DFT results

r2SCAN+rVV10 run on tetragonal Hf₂Zn(001) surface (I4/mmm) finished: surface energy = 2.0 J m-2
r2SCAN run on tetragonal Ag₂MgGeS₄(101) surface (I4̄) finished: surface energy = 0.5 J m-2
r2SCAN+rVV10 run on CdAl12O19 (P63/mmc), (0001) surface (remark: may be polar) finished: surface energy = 1.9 J m-2
r2SCAN run on Li4Ca3Ge2N6 (C2/m), (111) surface finished: surface energy = 1.1 J m-2
r2SCAN run on orthorhombic Ta₅B₆(010) surface (Cmmm) finished: surface energy = 3.9 J m-2
r2SCAN run on orthorhombic UAl(001) surface (Cmcm) finished: surface energy = 1.2 J m-2
r2SCAN run on orthorhombic zinc tin nitride(110) surface (Pna2₁) (remark: may be polar) finished: surface energy = 1.6 J m-2
r2SCAN+D4 run on triclinic SiAsS(001) surface (P1̄) finished: surface energy = 0.1 J m-2
r2SCAN run on hexagonal Ba₃CrSe₅(0001) surface (P6₃/mcm) finished: surface energy = 0.5 J m-2
r2SCAN run on orthorhombic Hf₃As₂(100) surface (Pnma) finished: surface energy = 1.6 J m-2
r2SCAN+rVV10 run on orthorhombic YAlC(021) surface (Cmcm) finished: surface energy = 1.7 J m-2
r2SCAN run on monoclinic AgGaSeS(010) surface (Cc) finished: surface energy = 0.4 J m-2
r2SCAN run on rhombohedral MgPt₃Ga₃(112̄0) surface (R3̄) finished: surface energy = 1.3 J m-2
r2SCAN run on tetragonal Hf₂Cd(105) surface (I4/mmm) finished: surface energy = 1.7 J m-2
r2SCAN+rVV10 run on Ti2NbZn (Fm-3m), (100) surface finished: surface energy = 2.3 J m-2
r2SCAN run on MgSnN2 (Pna21), (320) surface (remark: may be polar) finished: surface energy = 1.9 J m-2
r2SCAN+rVV10 run on monoclinic ScVTe₂O₈(100) surface (P2₁/c) finished: surface energy = 0.3 J m-2
r2SCAN run on cubic SmYCo₄(331) surface (F4̄3m) finished: surface energy = 1.4 J m-2
r2SCAN run on Sr-hardystonite (strontium zinc silicate), (201) surface finished: surface energy = 1.1 J m-2
r2SCAN run on beta-niobium oxynitride(111) surface finished: surface energy = 1.4 J m-2
r2SCAN+rVV10 run on AgZnInTe3 (C2221), (100) surface finished: surface energy = 0.5 J m-2
r2SCAN run on trigonal TiCrAs₂(101̄0) surface (P3̄m1) finished: surface energy = 1.2 J m-2
r2SCAN+rVV10 run on InAlS3 (P61), (20-21) surface (remark: perhaps lowered by a distortion) finished: surface energy = 0.7 J m-2
r2SCAN+rVV10 run on MgGa2SnAs4 (I-42m), (001) surface finished: surface energy = 0.9 J m-2
r2SCAN run on trigonal Fe₂Co₃Ga(112̄0) surface (P3̄m1) finished: surface energy = 2.4 J m-2
r2SCAN run on monoclinic lithium zirconate(131) surface (C2/c) finished: surface energy = 1.0 J m-2
r2SCAN run on rhombohedral Mn₃WO₆(123̄2) surface (R3̄) (remark: perhaps lowered by a distortion) finished: surface energy = 0.9 J m-2
r2SCAN+rVV10 run on tetragonal Pd₃Te(310) surface (I4̄) (remark: perhaps lowered by a distortion) finished: surface energy = 1.0 J m-2
r2SCAN+rVV10 run on α-Bi₄(P₂Se₆)₃(111̄) surface finished: surface energy = 0.3 J m-2
r2SCAN run on tetragonal Sr₂YTaO₆ (strontium yttrium tantalate) (I4/m), (100) surface finished: surface energy = 1.2 J m-2
r2SCAN run on orthorhombic ZrFe₃Ge₂(102) surface (Pmmn) finished: surface energy = 1.8 J m-2
r2SCAN+rVV10 run on hexagonal DyHCl₂(0001) surface (P6₃/mmc) finished: surface energy = 0.1 J m-2